Computed values

At the LAK level, interstitial O in a stack of monoclinic HfO2(010) between TiN(001) electrodes (9.4 Å from the electrode's outer plane at interface 1, in the monoclinic HfO2, 9.4×10¹³ per cm²) (remark: one site in one model; the defect moves or rebonds away from this site; includes a wider rearrangement of the stack; a lone defect's would differ; only one void was searched; not checked against measurements) shows a defect formation energy for electrons exchanged with the electrode Fermi level, with respect to O2 molecules of -5.31 eV.
According to r2SCAN meta-GGA, C substituting for O in a stack of amorphous HfO2 sandwiched between W(110) electrodes, with 6.2 nm⁻² of excess O (1.0 Å from the electrode's outer plane at interface 1, at a site bonded to 1 Hf + 2 W, 8.8×10¹³ per cm²) (remark: one site in one model; not checked against measurements) has a ΔEf at the electrode Fermi energy (reference states: graphite, O2 molecule) of 4.23 eV.
According to GGA-PBEsol, C on O's site in a stack of amorphous HfO2 between Ti3AlC(001) electrodes (in the electrode's outer plane at interface 1, at a site bonded to 1 Al + 2 Hf, 7.2×10¹³ per cm²) (remark: one site in one model; the defect moves or rebonds away from this site; includes a wider rearrangement of the stack; not checked against measurements) has a ΔEf at the electrode Fermi energy (reference states: graphite, O2 molecule) of 4.36 eV.
At the r2SCAN meta-GGA level, an O vacancy in a stack of amorphous SiO2 between Pt(111) electrodes (1.5 Å from the electrode's outer plane at interface 1, at a site bonded to 2 Pt + 1 Si, 9.9×10¹³ per cm²) (remark: one site in one model; includes a wider rearrangement of the stack; not checked against measurements) shows a defect formation energy for electrons exchanged with the electrode Fermi level, with respect to O2 molecules of 1.77 eV, a ΔE_scav for O from this site to an interstitial position in the bulk-like part of the electrode (< 0 favourable) of 2.53 eV and a segregation energy of this site's O to the nearer interface (negative = segregation favored) of 0.08 eV.
According to LAK, substitutional Al_Si in the a-SiO2-based stack between TaN(001) electrodes, O excess 4.0 nm⁻² (9.5 Å from the electrode's outer plane at interface 1, in the amorphous SiO2, at a site bonded to 4 O, 8.0×10¹³ per cm²) (remark: one site in one model; includes another atom's leaving its site; includes a wider rearrangement of the stack; a lone defect's would differ; not checked against measurements) has a formation energy at the electrode's Fermi level (against fcc Al and Si) of -0.46 eV.
At the HSE06 hybrid DFT level, O at C's lattice site in an m-HfO2(001) stack between TaC(001) electrodes (4.4 Å inside the electrode from interface 1, at a site bonded to 6 Ta, 7.5×10¹³ per cm²) (remark: one site in one model; not checked against measurements) shows a formation energy at the electrode's Fermi level (against O2 molecules and graphite) of -2.33 eV.
According to LAK, H substituting for O in a stack of amorphous Al2O3 sandwiched between Mo(110) electrodes, with 6.2 nm⁻² of excess O (9.1 Å from the electrode's outer plane at interface 1, in the amorphous Al2O3, at a site bonded to 3 Al, 8.9×10¹³ per cm²) (remark: one site in one model; includes a wider rearrangement of the stack; a lone defect's would differ; not checked against measurements) has a formation energy with the electron reservoir at the electrode Fermi level and H2 and O2 molecules as the atomic reservoirs of 6.24 eV.
At the r2SCAN meta-GGA level, interstitial H in a stack of amorphous ZrO2 between Pt(111) electrodes (7.8 Å from the electrode's outer plane at interface 2, in the amorphous ZrO2, 9.9×10¹³ per cm²) (remark: one site in one model; includes a wider rearrangement of the stack; only one void was searched; not checked against measurements) shows a defect formation energy for electrons exchanged with the electrode Fermi level, with respect to H2 molecules of -1.27 eV.
At the HSE06 hybrid DFT level, La on Al's site in a stack of amorphous Al2O3 between TiN(001) electrodes (8.5 Å from the electrode's outer plane at interface 1, in the amorphous Al2O3, at a site bonded to 4 O, 8.6×10¹³ per cm²) (remark: one site in one model; includes another atom's leaving its site; includes a wider rearrangement of the stack; a hybrid's energy for a metal is a doubtful reference; not checked against measurements) shows a formation energy at the electrode's Fermi level (against double hcp La and fcc Al) of -0.35 eV.
At the r2SCAN meta-GGA level, Si on Hf's site in a stack of monoclinic HfO2(010) between Pt(111) electrodes (3.2 Å from the electrode's outer plane at interface 1, in the monoclinic HfO2, at a site bonded to 7 O, 9.4×10¹³ per cm²) (remark: one site in one model; the defect moves or rebonds away from this site; not checked against measurements) shows an E_form at the electrode EF (vs. Si and hcp Hf) of 2.84 eV.
According to LAK, an O vacancy in a stack of amorphous ZrO2 between TiN(001) electrodes with 5.2 more O per nm² (5.9 Å from the electrode's outer plane at interface 2, in the amorphous ZrO2, at a site bonded to 4 Zr, 8.6×10¹³ per cm²) (remark: one site in one model; includes a wider rearrangement of the stack; a lone defect's would differ; not checked against measurements) has a defect formation energy for electrons exchanged with the electrode Fermi level, with respect to O2 molecules of 3.45 eV, an E(O in the electrode on an inner N site, that N displaced towards or into the interface) − E(O at this site) of 3.49 eV, a scavenging energy for moving this site's O into an existing N vacancy in the electrode (negative = favourable) of -1.17 eV and a segregation energy of this site's O to the nearer interface (negative = segregation favored) of 1.70 eV.
According to r2SCAN meta-GGA, an O vacancy in an Mo(110)/monoclinic HfO2(010)/Mo(110) stack with 5.6 more O per nm² (1.9 Å from the electrode's outer plane at interface 1, at a site bonded to 2 Hf + 1 Mo, 9.4×10¹³ per cm²) (remark: one site in one model; not checked against measurements) has a defect formation energy for electrons exchanged with the electrode Fermi level, with respect to O2 molecules of 4.98 eV, a ΔE_scav for O from this site to an interstitial position in the bulk-like part of the electrode (< 0 favourable) of 4.13 eV and a segregation energy of this site's O to the nearer interface (negative = segregation favored) of 1.08 eV.
At the HSE06 hybrid DFT level, substitutional Cl at the O site in orthorhombic Hf0.5Zr0.5O2 between TiN(111) electrodes with an excess of 5.6 O per nm² (1.6 Å from the electrode's outer plane at interface 2, at a site bonded to 3 Ti + 1 Zr, 6.3×10¹³ per cm²) (remark: one site in one model; run without spin; not checked against measurements) shows a formation energy with the electron reservoir at the electrode Fermi level and Cl2 and O2 molecules as the atomic reservoirs of 4.10 eV.
At the LAK level, O interstitial in an O-enriched TaN(001)/a-HfO2/TaN(001) stack (+4.8 O/nm²) (3.2 Å inside the electrode from interface 1, 8.0×10¹³ per cm²) (remark: one site in one model; includes a wider rearrangement of the stack; not checked against measurements) shows a defect formation energy for electrons exchanged with the electrode Fermi level, with respect to O2 molecules of -2.49 eV.
At the GGA-PBEsol level, interstitial F in an amorphous SiO2 stack with Mo(110) electrodes on both sides and 1.8 extra O per nm² (2.8 Å inside the electrode from interface 1, 8.9×10¹³ per cm²) (remark: one site in one model; includes a wider rearrangement of the stack; not checked against measurements) shows a defect formation energy for electrons exchanged with the electrode Fermi level, with respect to F2 molecules of 1.16 eV.
At the GGA-PBEsol level, substitutional Al_Ti in the a-Ta2O5-based stack between TiN(001) electrodes, O excess 5.2 nm⁻² (in the electrode's outer plane at interface 1, at a site bonded to 5 N + 1 O, 8.6×10¹³ per cm²) (remark: one site in one model; not checked against measurements) shows a formation enthalpy at the electrode's Fermi energy, relative to fcc Al and hcp Ti metals of 1.82 eV.